Simulation summary

PBE0-D3(BJ)//ωB97X-D3(BJ) predicts that vapor-phase AlH(NH2)2 splitting into neutral AlH(NH2) and NH2 fragments (remark: not checked against measurements) has a bond dissociation energy at 0 K of 4.39 eV.
B2GP-PLYP-D3(BJ)//ωB97X-D3(BJ) gives the gas-phase dissociation MoO(OEt) → MoO + OEt (remark: not checked against measurements; a structure keeps a stray imaginary mode) a bond dissociation energy at 0 K of 4.66 eV.
B2GP-PLYP-D3(BJ)//ωB97X-D3(BJ) predicts that the gas-phase dissociation MoCpMe2 → MoMe2 + Cp (remark: not checked against measurements; a ground state's spin is unsure) has a bond dissociation energy at 0 K of 3.45 eV.
B2GP-PLYP-D3(BJ)//ωB97X-D3(BJ) predicts that the gas-phase dissociation Zr(OtBu)3 → Zr(OtBu)2 + OtBu (remark: not checked against measurements) has a bond dissociation energy at 0 K of 5.45 eV.
ωB97M-V//ωB97X-D3(BJ) gives the gas-phase dissociation PMe2(NHtBu) → PMe2 + NHtBu (remark: not checked against measurements) a bond dissociation energy at 0 K of 3.29 eV.
B2GP-PLYP-D3(BJ)//ωB97X-D3(BJ) predicts that the gas-phase dissociation Hguan → CH3CHNHC(N(CH3)2)NCH(CH3)2 + CH3 (parent molecule: N,N'-diisopropyl-N'',N''-dimethylguanidine) (remark: not checked against measurements) has a bond dissociation energy at 0 K of 3.40 eV.
ωB97M-V//ωB97X-D3(BJ) gives the gas-phase dissociation Ru(PhEt)(dmbd) → Ru(dmbd) + PhEt (PhEt: ethylbenzene, dmbd: 2,3-dimethylbutadiene) (remark: not checked against measurements) a bond dissociation energy at 0 K of 3.13 eV.
ωB97M-V//ωB97X-D3(BJ) gives vapor-phase S(NH2)2 splitting into neutral H2NS and NH2 fragments (remark: not checked against measurements) a bond dissociation energy at 0 K of 2.55 eV.